Computed values

| Compound | System | Theory | Remark | Result |
|---|---|---|---|---|
| an O vacancy near the interface of amorphous Al2O3 on amorphous In3GaZn2O8 | 3.9 Å into the amorphous In3GaZn2O8 from interface 1, at a site bonded to 1 Ga + 2 In + 1 Zn | TASK | one site in one model; one charge is only metastable; the glass itself may hold the carrier; the defect moves or rebonds away from this site; not converged with the cell's size; a lower structure may be missing; the same calculation in HSE06 missed its lab check | transition level above valence band of amorphous In3GaZn2O8 (+2/0) 2.37 eV |
| defect complex of an oxygen vacancy and an added sulfur atom near the a-HfO$_2$/a-In$_3$GaZn$_2$O$_8$ heterointerface | a-In$_3$GaZn$_2$O$_8$ side of interface 1, d = 0.5 Å | TASK | one site in one model; one charge is only metastable; the glass itself may hold the carrier; the same calculation in HSE06 missed its lab check | transition level above valence band of amorphous In3GaZn2O8 (+1/0) -0.35 eV |